Crystal	Symmetry	Method	Remark	ΔHf [eV atom⁻¹]	experiment
monoclinic Ge5C3	Cm, #8	DFT-LDA	-	0.62	-
monoclinic Cs2AuScH6	Cm, #8	HSE06 hybrid DFT	-	-0.29	-
rhombohedral Ti2Os3P2	R3m, #160	HSE06 hybrid DFT	-	-0.60	-
LiCaP	P63/mmc	HSE06 hybrid DFT	-	-1.10	-
monoclinic CuAuAg4	C2/m, #12	PET-MAD-S 1.6 (machine-learned potential)	-	0.03	-
trigonal Ta2Zr4C3	P3m1, #156	r2SCAN-L	doubtful: it includes the strain energy of another functional's geometry	-0.63	-
rhombohedral Ta2TiWC3	R3m, #160	SCAN	doubtful: it includes the strain energy of another functional's geometry	-0.54	-
VRh	P2/m	DFT (PBEsol)	-	-0.40	-
tetragonal Cs4TeHI	I4mm, #107	HSE06 hybrid DFT	-	-1.04	-
Lu2InSn3O6	C2/m	MS-PBEl	doubtful: it includes the strain energy of another functional's geometry	-1.94	-
rhombohedral Ca2AsI	R3m, #160	MS2	doubtful: it includes the strain energy of another functional's geometry	-1.48	-
SrCuAgPbSSe3	P1	DFT-LDA	doubtful: it includes the strain energy of another functional's geometry	-0.57	-
tetragonal RuRh2Pt	I-4m2, #119	RPA@r2SCAN	-	0.00	-
orthorhombic Ti2NbMoAl4	Pmmm, #47	r2SCAN meta-GGA	-	-0.38	-
monoclinic C2HgN2S2	P21/c, #14	DFT-LDA	doubtful: it includes the strain energy of another functional's geometry	0.31	C2HgN2S2 (thiocyanate, C2/m): formation enthalpy = 48 kcal/mol (single crystal)
rhombohedral ordered Sn0.4Ge0.6	R-3m, #166	DFT-LDA	-	0.06	-